DFT results

With WC, we obtain for PdCaSb$_2$O$_6$ in R3, No. 146 a harmonic mean of the directional hole effective masses of 3.438 m_e.

With DFT-HSE06, we obtain for Zr$_3$Mg in I4/mmm, No. 139 (+1.5% biaxial strain in the (001) plane, other dimensions held) a lowest optical-branch frequency at the BZ center (negative for an imaginary mode) of 59.58 cm^-1.

With DFT-PBEsol, we obtain for AuPtSr$_2$ in P4/mmm, No. 123 a calculated band gap of 0.0 eV.

Calculations on cubic BaF2 in Fm-3m (started as C2/m) with BLYP yield a formation energy from the elements of -4.1 eV/atom. Experimentally, BaF2 (Fm-3m) has a formation enthalpy of -1207.1 kJ/mol (298 K).

Calculations on ZnAl2SnO6 in P-3m1 with rVV10 yield a stiffness matrix element C44 of 43.93 GPa and a ν$_{VRH}$ of 0.252.

Calculations on InScGd$_2$O in P4/mmm, No. 123 with HSEsol (remark: not the ground state) yield a volume of 20 Å3/atom.

With DFT-PBEsol, we obtain for HfSc$_2$MgO$_6$ in R$\bar{3}$, No. 148 a volume of 12 Å3/atom.

Calculations on BiCaS$_2$Br in C2/m, No. 12 (+2% biaxial strain in the (010) plane) with GW (G0W0 from PBE) yield a calculated smallest direct gap of 3.278 eV.